DFT results

We ran AM05 on ScGaAl2N4 (space group P1) (remark: doubtful: it includes the strain energy of another functional's geometry) and found that its energy relative to the Pm order with 46% unlike pairs is -2.995 meV/atom. When CoPd₂Zr (space group P4/mmm) is calculated with LDA, the volume is 14 Å³ per atom. When In₂MnS₆Zr₂ (space group C2/m) is calculated with r²SCAN, the net magnetic moment is 0.5 μB per atom. We ran rev-vdW-DF2 on SnC2N2Se2 (space group P-1) (at 1 GPa) and found that its calculated band gap is 2.1 eV. We ran PBEsol+DMFT on Co₅Cr (space group Cmmm) and found that its largest lasting moment of a d shell in the paramagnet is 0.407 μB, its largest instantaneous moment of a d shell is 2.081 μB and its mass enhancement of the quasiparticles is 1.675. When GeSiTi (space group Fdd2) (+1% uniaxial strain along [100]) is calculated with GGA-PBEsol, the density of states within about 0.2 eV of the Fermi level is 0.362 states/eV per atom and the uniaxial stress, positive in tension is 2.478 GPa. When As₂B₅P₃ (space group C2) is calculated with r²SCAN, the mean distance from the B site to its 4 nearest neighbours is 2.006 Å. We ran GFN1-xTB (tight binding) on Ti2W2SSe7 (space group P3m1) (remark: doubtful: it relaxed to a cell whose proportions differ from the given one's by over 8%) and found that its density of states within about 0.4 eV of the Fermi level is 0.580 states/eV per atom. We ran HSE on Hg₃SSe₅Zn₃ (space group P3m1) (+3.6% biaxial strain in the (0001) plane, other dimensions held) and found that its calculated band gap is 0.5 eV. We ran PET-OMat-S (machine-learned potential) on Ge₃Si₇ (space group Cm) and found that its shear modulus (Hill average) is 56.55 GPa, its Young's modulus (Hill average) is 136.4 GPa, its Poisson's ratio (Hill average) is 0.206, its Vickers hardness (empirical estimate) is 8.539 GPa, its longitudinal speed of sound in a polycrystal is 6.872 km/s and its transverse speed of sound in a polycrystal is 4.182 km/s. When HfPtTe₆Zr (space group P3m1) is calculated with TPSS (remark: doubtful: it includes the strain energy of another functional's geometry), the formation energy is -0.7 eV per atom. When V₄W (space group I4/m) is calculated with r²SCAN, the volume is 14 Å³ per atom. When Hf₂InOs (space group P4/mmm) is calculated with SG4, the volume is 19 Å³ per atom. When CoNi₅ (space group P4/mmm) (+1% biaxial strain in the (001) plane) is calculated with MEAM (force field), the volume is 11 Å³ per atom. We ran GGA-PBEsol on FeRhTlZr (space group F4̄3m) and found that its formation energy is -0.2 eV per atom. When C₆H₈Al₂O₄ (space group P1̄) (+2% uniaxial strain along [001]) is calculated with HSE06+D3(BJ), the mean electron effective mass is 0.77 electron masses. When V₅W₄ (space group P3̄m1) is calculated with OFR2, the density of states within about 0.2 eV of the Fermi level is 0.988 states/eV per atom. We ran LDA on BiLiOSe (space group P4/nmm) and found that its calculated smallest direct gap is 1.286 eV. When SmScSi (space group I4/mmm) (on the lattice of LuScSi) is calculated with r²SCAN, the density of states within about 0.2 eV of the Fermi level is 1.381 states/eV per atom, the spin polarisation near the Fermi level is 82.15 % and the largest spin moment on one atom is 5.366 μB. When ClOY (space group Pmmn) is calculated with rev-vdW-DF2, the calculated smallest direct gap is 4.897 eV. We ran GGA-PBEsol on CoIrTaZn (space group F4̄3m) and found that its elastic constant C12 is 226.4 GPa, its elastic constant C44 is 121.1 GPa, its largest spin moment on one atom is 0.880 μB, its Poisson's ratio (Hill average) is 0.373, its longitudinal speed of sound in a polycrystal is 4.736 km/s and its transverse speed of sound in a polycrystal is 2.130 km/s. We ran MACE-MPA-0 (machine-learned potential) on Ge₂MnPtSr (space group I4̄m2) and found that its formation energy is -0.6 eV per atom. When Se₈V₃Zr (space group R3̄m) is calculated with r²SCAN+rVV10, the formation energy is -1.0 eV per atom. When CTe₂ (space group Ibam) (at 6 GPa) is calculated with rVV10, the volume is 22 Å³ per atom.